{"compound": "Ir", "system": "(001) face, film 17.3 angstroms in thickness", "method": "MACE-MPA-0 (machine-learned potential)", "surface energy σ [J/m^2]": 2.9}
{"compound": "rhombohedral SnPbSSe", "space_group": "No. 160", "system": "(11-20) face, film 6.4 angstroms in thickness", "method": "optB88-vdW", "remark": "doubtful: it includes the strain energy of another functional's geometry", "surface energy σ [J/m^2]": 0.6}
{"compound": "Ti5Te4", "space_group": "I4/m", "system": "(001) surface, 7.4 Å film", "method": "PBE", "surface energy σ [J/m^2]": 1.1}
{"compound": "orthorhombic SnSiO4", "space_group": "No. 65", "system": "(010) face, film 16.1 angstroms in thickness", "method": "PBE", "remark": "doubtful: it includes the strain energy of another functional's geometry", "surface energy σ [J/m^2]": 1.2}
{"compound": "B3 MgTe", "system": "(110) face, film 20.7 angstroms in thickness", "method": "SevenNet-l3i5+D3(BJ) (machine-learned potential)", "surface energy σ [J/m^2]": 0.4}
{"compound": "full-Heusler Co2FeSi", "system": "(110) face, film 7.8 angstroms in thickness", "method": "PBEsol", "surface energy σ [J/m^2]": 2.2}
{"compound": "AgCuAl", "space_group": "P3m1", "system": "(11-20) surface, 5.6 Å film", "method": "MACE-MPA-0 (machine-learned potential)", "surface energy σ [J/m^2]": 0.9}
{"compound": "anatase-type ZrO2", "system": "(001) face, film 10.8 angstroms in thickness", "method": "LDA", "remark": "doubtful: it includes the strain energy of another functional's geometry", "surface energy σ [J/m^2]": 1.5, "measured": "ZrO2 (monoclinic, P21/c): mean surface energy 3.4 J/m² (surface enthalpy, anhydrous surface, averaged over facets, calorimetry on nanoparticles)"}
{"compound": "InP (indium phosphide)", "system": "(110) face, film 10.5 angstroms in thickness", "method": "MACE-MPA-0+D3(BJ) (machine-learned potential)", "surface energy σ [J/m^2]": 0.8, "measured": "surface energy 0.86 J/m² ((110) face, fracture surface energy)"}
{"compound": "Mg3ZnO4", "space_group": "R-3m", "system": "(11-20) surface, 7.5 Å film", "method": "PBEsol", "surface energy σ [J/m^2]": 2.1}
{"compound": "orthorhombic W-Mo compound WMo3", "space_group": "No. 65", "system": "(010) face, film 11.1 angstroms in thickness", "method": "LDA", "remark": "doubtful: it includes the strain energy of another functional's geometry", "surface energy σ [J/m^2]": 3.3}
{"compound": "Ni", "system": "(001) face, film 10.4 angstroms in thickness", "method": "PBEsol", "surface energy σ [J/m^2]": 2.7, "measured": "Ni (Fm-3m): mean surface energy 2.28 J/m² (crystal-vapor)"}